Computed values

Compound & Case & Method & Remark & Result \\
\hline
Zn on Al sites at the (211) twin boundary in θ-CuAl$_2$ & solute on the Al site 1.1 Å away from the interface plane, boundary area of 0.74 nm² per solute atom & r2SCAN & not checked against measurements & segregation energy from a substitutional site in bulk CuAl2 (negative if bound) -0.16 eV \\
3C-SiC & molybdenum dopant on a silicon site, overall spin moment 1 μB when the defect charge is +1, 2 μB when it is 0 & HISS & such values missed their lab check & relaxation energy (charge +1, from the geometry of charge 0) 0.36 eV; Huang Rhys factor (charge +1, from the geometry of charge 0) 4.2; effective phonon energy (charge +1, along the +1/0 configuration coordinate) 80 meV; relaxation energy (charge 0, from the geometry of charge +1) 0.37 eV; Huang Rhys factor (charge 0, from the geometry of charge +1) 4.2; effective phonon energy (charge 0, along the +1/0 configuration coordinate) 80 meV \\